{"formula": "BaSrPtZn", "sg": "R3m", "case": "Ca replacing Sr, 1-in-7 replacement", "xc": "AM05", "remark": "doubtful: it includes the strain energy of another functional's geometry", "substitution energy [eV]": 0.05}
{"formula": "TlSn2Br5", "sg": "Fmmm", "case": "In replacing Sn, 1-in-8 replacement", "xc": "HSE", "remark": "doubtful: it includes the strain energy of another functional's geometry", "substitution energy [eV]": 0.53}
{"formula": "BaLaZn2Si2", "sg": "P-3m1", "case": "Mg replacing Zn, 1-in-8 replacement", "xc": "r²SCAN", "substitution energy [eV]": 0.72}
{"formula": "monoclinic InNbO4", "case": "Cr replacing In, 1-in-4 replacement", "xc": "r2SCAN+rVV10", "remark": "doubtful: it includes the strain energy of another functional's geometry", "substitution energy [eV]": -0.90}
{"formula": "In3AlAsSb3", "sg": "P3m1", "case": "Si replacing As, 1-in-4 replacement", "xc": "BEEF-vdW", "substitution energy [eV]": 1.17}
{"formula": "LiInSe2", "sg": "I41/amd", "case": "Cl substituting for Se, 1 in 16", "xc": "optPBE-vdW", "remark": "doubtful: it includes the strain energy of another functional's geometry", "substitution energy [eV]": -1.41}
{"formula": "Sc10Ge3Te3", "sg": "P-62m", "case": "Zr replacing Sc (next to 3 Ge, 10 Sc and 2 Te), 1-in-20 replacement", "xc": "GGA-PBEsol", "substitution energy [eV]": 0.16}
{"formula": "PtPd3Al3Si", "sg": "R3", "case": "Ag replacing Pt, 1-in-4 replacement", "xc": "r²SCAN", "substitution energy [eV]": 2.44}
{"formula": "Ga2PSb", "sg": "P3m1", "case": "Sn replacing Sb (site 2 of 2), 1-in-8 replacement", "xc": "DFT-LDA", "remark": "doubtful", "substitution energy [eV]": 0.45}
{"formula": "Mg2CrMn3S8", "sg": "R-3m", "case": "As replacing S (next to 1 Mg and 3 Mn), 1-in-16 replacement", "xc": "r2SCAN-L", "remark": "doubtful: it includes the strain energy of another functional's geometry", "substitution energy [eV]": 1.29}
{"formula": "auricupride (AuCu3)", "case": "Zr replacing Au, 1-in-8 replacement", "xc": "GGA-PBEsol", "substitution energy [eV]": 0.16}
{"formula": "LiRuBi2O6", "sg": "P21/c", "case": "Sn replacing Bi, 1-in-8 replacement", "xc": "HSE", "remark": "not the ground state", "substitution energy [eV]": -1.13}
{"formula": "Mg2ScWO6", "sg": "R3", "case": "Ca substituting for Mg (site 2 of 2), 1 in 8", "xc": "PET-OMAD-S (machine-learned potential)", "substitution energy [eV]": -0.61}
{"formula": "In3GaS4", "sg": "P2/m", "case": "Se replacing S (site 1 of 4), 1-in-16 replacement", "xc": "r²SCAN", "substitution energy [eV]": 0.20}
{"formula": "LaZnGa3", "sg": "I4mm", "case": "Ge replacing Ga (5-fold site), 1-in-15 replacement", "xc": "PET-OMat-S (machine-learned potential)", "substitution energy [eV]": 0.31}
{"formula": "TaW", "sg": "P4/nmm", "case": "Sc replacing Ta, 1-in-16 replacement", "xc": "HSE", "substitution energy [eV]": 1.42}
{"formula": "ZrTe", "sg": "P-6m2", "case": "S substituting for Te, 1 in 18", "xc": "optB88-vdW", "remark": "doubtful: it includes the strain energy of another functional's geometry", "substitution energy [eV]": -1.09}
{"formula": "KLaGeSe4", "sg": "P21", "case": "Br replacing Se (site 4 of 4), 1-in-16 replacement", "xc": "DFT-LDA", "remark": "doubtful: it includes the strain energy of another functional's geometry", "substitution energy [eV]": -0.04}
{"formula": "NbMo3Se6Te2", "sg": "P1", "case": "As replacing Te (next to 1 Mo and 2 Nb), 1-in-4 replacement", "xc": "MACE-MPA-0 (machine-learned potential)", "remark": "doubtful: it includes the strain energy of another functional's geometry", "substitution energy [eV]": 0.60}
{"formula": "Rb3NaMo2O8", "sg": "P-3m1", "case": "W substituting for Mo, 1 in 6", "xc": "GGA-PBEsol", "substitution energy [eV]": -0.54}
{"formula": "Bi3S4", "sg": "R-3m", "case": "Se substituting for S (3-fold site), 1 in 16", "xc": "HSE06+D3(BJ)", "substitution energy [eV]": 0.05}
{"formula": "NiAs-type AlP", "sg": "P63/mmc", "case": "As replacing Al, 1-in-18 replacement", "xc": "HSE", "remark": "doubtful: it includes the strain energy of another functional's geometry", "substitution energy [eV]": 1.77}
{"formula": "MgScCrS4", "sg": "Imma", "case": "Hf replacing Sc, 1-in-4 replacement", "xc": "GGA-PBEsol", "substitution energy [eV]": 0.98}
{"formula": "HfTe2", "sg": "P63mc", "case": "Ta replacing Hf, 1-in-8 replacement", "xc": "HSE06+D3(BJ)", "remark": "doubtful", "substitution energy [eV]": 1.95}
{"formula": "AgAlSe2O8", "sg": "C2/m", "case": "In substituting for Al, 1 in 4", "xc": "vdW-DF3-opt1", "remark": "doubtful: it includes the strain energy of another functional's geometry", "substitution energy [eV]": 4.09}
{"formula": "fergusonite YNbO4", "case": "Sn replacing Nb, 1-in-4 replacement", "xc": "MACE-MPA-0 (machine-learned potential)", "substitution energy [eV]": 5.26}
{"formula": "1T-TiTe2", "sg": "P-3m1", "case": "Co replacing Ti, 1-in-9 replacement", "xc": "r²SCAN", "remark": "doubtful: it includes the strain energy of another functional's geometry", "substitution energy [eV]": 2.58}
{"formula": "Sn2Pt3S2Se8", "sg": "P3m1", "case": "Br substituting for S (next to 3 Pt), 1 in 6", "xc": "r²SCAN", "remark": "doubtful: it includes the strain energy of another functional's geometry", "substitution energy [eV]": 0.45}
{"formula": "Sr4SiGe3", "sg": "Pmm2", "case": "Al substituting for Ge (site 1 of 3), 1 in 12", "xc": "r²SCAN", "substitution energy [eV]": 0.67}
{"formula": "Au", "sg": "Fm-3m", "case": "Hf substituting for Au, 1 in 27", "xc": "HSE", "remark": "doubtful", "substitution energy [eV]": -1.37}
{"formula": "ferroelectric LiNbO3", "case": "Te replacing Li, 1-in-8 replacement", "xc": "TM", "remark": "doubtful: it includes the strain energy of another functional's geometry", "substitution energy [eV]": 7.87}
{"formula": "langasite-type Ca3Ga3Si2TaO14", "case": "N replacing O (next to 1 Ga and 1 Si), 1-in-28 replacement", "xc": "r2SCAN+D3(BJ)", "substitution energy [eV]": 5.19}